{"formula": "dried amorphous SiO2 substrate with exposed, strained silicon sites and 1.4 × 10¹⁴ free OH groups per cm²", "case": "N atom (bonded to H, C and Si; accepting an H bond from O, donating an H bond to O) of intact adsorbed SiH2(NHtBu)2, 0.69 nm⁻² coverage", "xc": "PBEsol ΔSCF on r²SCAN+rVV10 geometries", "remark": "its lab check passed, but had no case like this; one small patch, and a learned potential made the glass; the surface is metastable, as it has a lower form", "N 1s binding energy (referenced to the vacuum level of the adsorbate-free surface, calibrated to one measured line) [eV]": 404.80}
{"formula": "beta-Si3N4", "sg": "P63/m, hexagonal", "case": "magnesium dopant on a silicon site paired with a silicon-on-nitrogen antisite, charge state +3, at the N site coordinated by 3 Si at 1.73–1.74 Å", "xc": "r2SCAN meta-GGA", "remark": "such values missed their lab check", "N 1s BE(defective) − BE(pristine), initial state only, single atom, higher-valued of 2 kinds of site at 3.1 Å from the defect centre [eV]": 2.13, "N 1s binding energy shift relative to defect-free bulk in the initial-state approximation (single atom 3.2 Å from the defect centre) [eV]": 1.89, "N 1s binding energy shift relative to defect-free bulk in the initial-state approximation (single atom 3.4 Å from the defect centre) [eV]": 1.73, "initial-state N 1s core-level binding-energy shift relative to the perfect crystal, averaged over 2 atoms 3.6 Å from the defect center [eV]": 1.29, "N 1s binding energy shift relative to defect-free bulk in the initial-state approximation (single atom 4.5 Å from the defect centre) [eV]": 3.01}
{"formula": "amorphous ternary oxide containing gallium and zinc in a mole ratio of 1 to 1", "case": "Zn atom (bonded to 4 O; 3.73 Å from the defect) at an O vacancy with one H 2.2 Å away (charge -1; as H on metal; the missing O was bonded to 2 Ga and 2 Zn; the metals nearest to the vacant site are Ga at 1.4 Å, Ga at 1.6 Å, Zn at 2.1 Å, Zn at 2.6 Å and Zn at 2.7 Å)", "xc": "LAK on r²SCAN geometries", "remark": "such values missed their lab check; a learned potential made the glass; metals trap two of the electrons", "⁶⁷Zn quadrupolar coupling constant C_Q [MHz]": -23.3}
{"formula": "bilayer of PtSSe (Se-Pt-S from the bottom) on H-MoTe2 in AbA BcA stacking", "case": "site letters run upward, cations lowercase and anions uppercase, layers constrained to equal in-plane lattice constants", "xc": "DFT-LDA", "remark": "not checked against measurements", "VBM relative to the vacuum level above [eV]": -5.995, "conduction band edge with respect to the vacuum level above the slab [eV]": -5.087}
{"formula": "OsSi", "sg": "Pm-3m, cubic", "case": "freestanding nanowire (growth direction [100], diameter 1.15 nm), wire stoichiometry Os12Si12, 24 atoms in the 1D unit cell, temperature 300 K, axial current flow", "xc": "r2SCAN meta-GGA", "remark": "not checked against measurements; magnetic here, unlike the bulk, perhaps spuriously; another spin state competes; another spin state is nearly tied, and may conduct very differently", "G_ball [G₀]": 10.9, "ballistic electrical conductance divided by cross-section area [×10¹⁵ S/m²]": 0.814, "Sharvin conductance per unit area relative to the bulk value": 1.88, "conductivity ratio σ/σ_bulk assuming equal, constant relaxation times": 0.945, "relative contribution of the majority spin channel to the total ballistic conductance [%]": 47}
{"formula": "TiSi2", "sg": "Cmcm, orthorhombic", "case": "C49 structure with a < c < b, stretched along [100] under uniaxial stress", "xc": "r2SCAN meta-GGA", "remark": "past the first instability in r2SCAN", "transverse strain ε⊥ orthogonal to [010] and the load under an applied tensile strain of 15% [%]": -4.0, "transverse strain ε⊥ orthogonal to [010] and the load under an applied tensile strain of 17.5% [%]": -4.6, "transverse strain ε⊥ orthogonal to [010] and the load under an applied tensile strain of 20% [%]": -5.3, "transverse strain ε⊥ orthogonal to [010] and the load under an applied tensile strain of 22.5% [%]": -6.1}
{"formula": "Ge4Se3S", "sg": "P-1, triclinic", "case": "phosphorus in an interstitial position, ordered alloy, elemental reference states for all atomic chemical potentials", "xc": "HSE06 hybrid DFT", "remark": "a lower state may be missing; not checked against measurements", "energy of defect formation with the Fermi level at the gap centre [eV]": 1.11, "most stable charge state with the Fermi level at midgap [e]": -1, "E_form at the VBM (q = +3) [eV]": 1.13, "E_form at the VBM (q = +1) [eV]": 1.46, "E_form at the VBM (q = -1) [eV]": 1.84}
{"formula": "A-type La2O3", "case": "antimony dopant on a lanthanum site, μ_tot(q = +2) = 0 μB, μ_tot(q = +1) = 1 μB, q = +1 in a metastable atomic configuration", "xc": "DD-r²SCAN", "remark": "one charge is never the lowest (negative U); such values missed their lab check", "Franck–Condon energy EFC in final charge state +2, from the ground-state geometry of initial charge state +1 [eV]": 2.64, "Franck–Condon energy EFC in final charge state +1, from the ground-state geometry of initial charge state +2 [eV]": 1.73}
{"formula": "cubic In2O3", "case": "rhenium dopant on an indium site, 6-fold O-coordinated In site, mean distance 2.18 Å, total magnetic moment 2 μB for q = +2 and 3 μB for q = +1, metastable configuration for q = +2", "xc": "r²SCAN + one-dimensional multiphonon theory with HSE06 coupling", "remark": "the host also self-traps holes; from an extrapolated curve; the repulsion is overstated; depends on where the coupling is taken; such values missed their lab check badly, and real capture can be far faster", "direct multiphonon-emission cross section for valence-band hole capture at room temperature, q = +1 [cm²]": 1.3e-21}
{"formula": "N2O/Al(111), clean surface", "case": "coverage 0.91 × 10¹⁴ cm⁻², molecular state", "xc": "r²SCAN+rVV10", "remark": "at best metastable, as a reacted form is lower in r2SCAN+rVV10", "closest bonding distance of adsorbate N to surface Al [Å]": 1.95, "closest bonding distance of adsorbate O to surface Al [Å]": 1.91, "largest N-N bond length change, adsorbed minus free molecule [Å]": 0.215, "largest N-O bond length change upon adsorption [Å]": 0.126}
{"formula": "baddeleyite (ZrO2)", "case": "niobium dopant on a zirconium site paired with interstitial oxygen, charge -1, atom: Zr with 8 O at 2.07 to 2.39 Å, 2.2 Å from the defect", "xc": "PBEsol ΔSCF on r²SCAN geometries", "remark": "such values missed their lab check, which had only other elements", "binding-energy shift of the Zr 3d photoemission peak from its position in the defect-free material [eV]": -0.01}
{"formula": "Si0.5Ge0.5(100) passivated with OH on the Si end and H on the Ge end of every dimer, switching sides from one dimer to the next in the row", "case": "surface Ge atom (bonded to H and 3 Ge; 2.8 Å below the adsorbate-free surface's top heavy atom) beside reacted F2 (split into 2 × F (on Si)), 0.82 nm⁻² coverage", "xc": "PBEsol ΔSCF on r²SCAN+rVV10 geometries", "remark": "one random arrangement of the alloy; a 3p hole stands in for the 3d one; other products may be lower", "Ge 3d5/2 binding energy (referenced to the vacuum level of the adsorbate-free surface, calibrated to one measured line) [eV]": 33.29, "Ge 3d5/2 relative binding energy (substrate line set to zero) [eV]": -0.08}